DFT results

With r2SCAN, we obtain for Mn3Zn2Ge5 (Cmcm) a heat of formation of -0.05 eV/atom.
With HSE06, we obtain for CaMg2As2 (P-3m1) a heat of formation of -1.07 eV/atom.
With r2SCAN, we obtain for monoclinic FeSiB (C2/m) a heat of formation of -0.17 eV/atom.
With r²SCAN+rVV10, we obtain for Sc2VTe5 (C2/m) a heat of formation of -1.02 eV/atom.
With r2SCAN, we obtain for hexagonal NbIn₅Al (P6̄2m) a heat of formation of -0.04 eV/atom.
With r2SCAN, we obtain for monoclinic TaV₂C₂ (C2/m) a heat of formation of -0.57 eV/atom.
With r²SCAN+rVV10, we obtain for tetragonal MgAg₄Bi₂ (P4₂/mnm) a heat of formation of 0.07 eV/atom.
Calculations on Ti3AlP4 (P3m1) with r²SCAN+rVV10 yield a heat of formation of -1.11 eV/atom.